Simulation summary

W9PoO30 (P-1) by r2SCAN+U -> G 54 GPa, elastic modulus 121 GPa
SiBCP (P3m1) by r2SCAN -> magnetic moment 0.00 μ_B/atom
Pt7Al intermetallic (P4/mbm) by r2SCAN -> calculated density 19.22 g/cc, E_compound − E_competing phases 6 meV/atom, cohesive energy 5.77 eV per atom, DOS at E_F 1.08 per eV per atom
SrAlSbO (P6_3mc) by r2SCAN+rVV10, at 300 K -> electron density-of-states effective mass 1.01 m_e, density of states effective mass of holes m_dh 1.42 m_e
Cu3In5Sn (P3m1) by r2SCAN -> formation energy -0.06 eV per atom
Na2B5C2N3 (C2/c) by HSE06 -> calculated band gap 2.00 eV
InAlP2 (I-42d) by HSE06+D3 -> magnetic moment 0.00 μ_B/atom
Sc2Zr3C4Cl2 (P-3m1) by r2SCAN -> magnetic moment 0.00 μ_B/atom
beta-trisilicon tetranitride (P6_3/m) by G0W0 from r2SCAN -> calculated electronic energy gap E_g in the G0W0 approximation 6.76 eV; vs expt.: Si3N4 (amorphous): band gap = 5.0 eV (298 K)
CdSiI2F4 (I-4) by r2SCAN -> formation energy -2.37 eV per atom
Ba16LaBi8In7O48 (Fm-3m) by r2SCANh -> volume per atom 15.2 Å3/atom
Li4Hg16Cd13Mn2Se32 (Cmm2) by r2SCAN+rVV10 -> calculated band gap 0.00 eV